| Formula | Case | Theory | Peak retarding force on the recoiling oxygen atom [eV/Å] | Outward normal displacement of O at peak force [angstrom] | Polar angle of the outgoing velocity as the O comes free [deg] | E_kin,∥(O) on clearing the surface [eV] | Substrate kinetic energy as the oxygen atom escapes from the surface [eV] | Largest slab-atom displacement at the moment the ejected O comes clear [angstrom] |
|---|---|---|---|---|---|---|---|---|
| fluorinated bixbyite Y2O3(111), with 9.3 F per nm² | recoil ejection of O from the surface, single trajectory, O bonded to 3 Y atoms of the slab and 0.35 Å lower than the highest atom, given 10.97 eV of kinetic energy along the outward normal, 1.94 nm² supercell, T = 0 K | r2SCAN molecular dynamics | 5.08 | 1.16 | 13 | 0.08 | 0.30 | 0.24 |